Computed values

Q: What does rev-vdW-DF2 give for subsurface H interstitial in Si-terminated C49-TiSi2(021) (axes a < c < b, 1.2 H atoms/nm², most stable site up to 2.37 Å deep) (remark: the real surface would probably be partly covered by its own adatoms)?
A: The smallest of the three hydrogen vibration frequencies in the rigid-lattice approximation is 503 cm-1, the second lowest of the three H normal-mode frequencies in a rigid host is 1107 cm-1 and the H local vibrational mode (LVM) frequency, highest of three, host frozen is 1189 cm-1.

Task: estimate the rev-vdW-DF2 result for subsurface interstitial H under the Mo(100) surface (the most weakly bound atom of an adsorbed layer of 10.1 H atoms/nm² (8 per cell), with the others left on the surface, most stable site 2.15 to 4.3 Å deep).
Answer: smallest of the three hydrogen vibration frequencies in the rigid-lattice approximation 1026 cm-1, second lowest of the three H normal-mode frequencies in a rigid host 1399 cm-1 and H local vibrational mode (LVM) frequency, highest of three, host frozen 1567 cm-1

Q: What does rev-vdW-DF2 give for atomic hydrogen on Cu(100) (adsorbate density 15.4 H nm⁻² (9/cell), lowest-energy position of the weakest-bound atom, remaining adsorbates on the surface)?
A: The smallest of the three hydrogen vibration frequencies in the rigid-lattice approximation is 528 cm-1, the second lowest of the three H normal-mode frequencies in a rigid host is 727 cm-1 and the H local vibrational mode (LVM) frequency, highest of three, host frozen is 728 cm-1.

Task: estimate the rev-vdW-DF2 result for atomic H on the Ru(10-11) surface (the most weakly bound atom of an adsorbed layer of 15.1 H atoms/nm² (10 per cell), with the others left on the surface, most stable site).
Answer: smallest of the three hydrogen vibration frequencies in the rigid-lattice approximation 720 cm-1, second lowest of the three H normal-mode frequencies in a rigid host 808 cm-1 and H local vibrational mode (LVM) frequency, highest of three, host frozen 1194 cm-1